{"formula": "Sn3Ge3Se5Te", "sg": "P3m1", "xc": "r²SCAN", "average electron effective mass [mₑ]": 0.34}
{"formula": "KNaBeGeCl6", "sg": "R3, #146", "xc": "r²SCAN", "average electron effective mass [mₑ]": 1.53}
{"formula": "MgZn4S3Se2", "sg": "R3m, #160", "xc": "HSE", "average electron effective mass [mₑ]": 0.18}
{"formula": "Pb4GaNbO8", "sg": "Cmmm, #65", "case": "external pressure of 2 GPa", "xc": "GAM", "remark": "doubtful", "average electron effective mass [mₑ]": 0.37}
{"formula": "K2SrPbSn2O7", "sg": "P3", "xc": "r²SCAN", "average electron effective mass [mₑ]": 0.85}
{"formula": "C2As2O6S2", "sg": "C2/c, #15", "case": "external pressure of 6 GPa", "xc": "HSE06+D3(BJ)", "remark": "doubtful", "average electron effective mass [mₑ]": 1.24}
{"formula": "Sr2Ta2O7", "sg": "Cmc21", "case": "-1.5% uniaxial strain along [010]", "xc": "r²SCAN", "average electron effective mass [mₑ]": 0.80}
{"formula": "ordered Mg0.5Zn0.5Se", "sg": "I-42d, #122", "xc": "r²SCAN", "average electron effective mass [mₑ]": 0.18}